Crystal	Symmetry	System	Theory	Remark	E_vac − EF [eV]
monoclinic HfTaSe4	C2/m	2D sheet, 1L	LDA	-	5.09
L12 LaPd3	-	(111)-oriented surface, 4.8 Å thick film	r2SCAN	-	3.23
SiSSe	-	As substituting for Se in a sheet, 1 in 12	PBE+D3(BJ)	doubtful	5.50
TiCu	-	film, in (100) orientation,, with a thickness of about 8 Å	vdW-DF-cx	-	3.08
alpha-LaC2	-	(001)-oriented surface, 16.3 Å thick film	PBEsol	-	4.20
TiPdSi2	P21/m	(010) surface, 3.5 Å film	PBEsol	-	4.61
rock-salt YAs	Fm-3m	(001) surface, 14.6 Å film	r2SCAN	doubtful	3.99
orthorhombic SrZrTe6	Amm2	2D sheet, N = 2 layers	LDA	doubtful	4.53
orthorhombic CoNi2Cu3	Pmmm	(110)-oriented surface, 6.2 Å thick film	PBE	-	4.88
ScSn3	P63/mmc	(0001) surface, 11.3 Å film	vdW-DF-cx	-	3.97
rhombohedral CdCuSe2	R3m	(11-20)-oriented surface, 8.0 Å thick film	PBE	-	5.45
tetragonal LaScSb	I4/mmm	(100)-oriented surface, 9.0 Å thick film	PBEsol	-	3.27